| Formula | Symmetry | System | Functional | Result |
|---|---|---|---|---|
| Zr3PtNiAgAl3 | P-62c, no. 190 | - | HSE06 | density of states N(E) averaged over approximately EF ± 0.4 eV 0.408 states/eV per atom |
| TiNb2Ru4Al | R3m, no. 160 | R3m-type order, 50% pairs of dissimilar atoms | r2SCAN+SOC | density of states N(E) averaged over approximately EF ± 0.4 eV 0.485 states/eV per atom |
| IrMn | P4/mmm, no. 123 | under +2.4% shear between [110] and [001] | GGA-PBEsol | density of states N(E) averaged over approximately EF ± 0.4 eV 0.986 states/eV per atom; max. atomic spin moment ms 2.017 μ_B; total energy per atom referenced to zero strain 5.293 meV per atom; shear stress component 5.632 GPa |
| Cd2GeSe4 | Aem2 | - | LDA | density of states N(E) averaged over approximately EF ± 0.4 eV 0.105 states/eV per atom |